First-principles data

[r2SCAN+rVV10] HgAuI₃ (I4̄2d, No. 122), without spin polarization: shear modulus = 5 GPa, Young's modulus = 13 GPa
[PBE] L12 NbIr₃: shear modulus = 207.1 GPa, Young's modulus = 510 GPa
[r2SCAN] YAlCO (P63mc): shear modulus = 108 GPa, Young's modulus = 265 GPa
[r2SCAN+rVV10] TlAlSi2S6 (P1): shear modulus = 21 GPa, Young's modulus = 51 GPa